formula; space group; system; theory; remark; result
C₃SiTa₄; Pmm2, #25; -; GGA-PBEsol; -; formation energy -0.1 eV/atom
AlPPb; P3m1, #156; -; GGA-PBEsol; -; volume 25 Å³/atom
FeSi₂; P4/mmm, #123; -1% uniaxial strain along [001]; vdW-DF3-opt1; -; "density of states within about 0.2 eV of the Fermi level 0.396 states/eV per atom; mean Fermi velocity 2.228 10⁵ m/s; energy relative to the unstrained cell 1.647 meV/atom; uniaxial stress, positive in tension -4.372 GPa"
C11b Ge₂Mo; -; -1.6% uniaxial strain along [001]; GGA-PBEsol; -; "density of states within about 0.2 eV of the Fermi level 0.192 states/eV per atom; mean Fermi velocity 4.076 10⁵ m/s; energy relative to the unstrained cell 4.059 meV/atom; uniaxial stress, positive in tension -5.681 GPa"
Ba₄GeSiTe₈; Pm, #6; -; PBEsol+D3(BJ); doubtful: it includes the strain energy of another functional's geometry; formation energy -1.0 eV/atom
GaGeIO₆; P312, #149; -; evGW0@r2SCAN; -; calculated smallest direct gap 3.200 eV
S₆W₂Zr; C2/m, #12; -; rVV10; -; volume 20 Å³/atom
MgSe₄Zn₃; Pm, #6; -; r2SCAN meta-GGA; -; "density 4.712 g/cm³; mean distance to the nearest neighbour 2.465 Å; lattice constant a 6.642 Å; lattice constant b 4.048 Å; lattice constant c 7.030 Å; β of the conventional cell 90.03 °"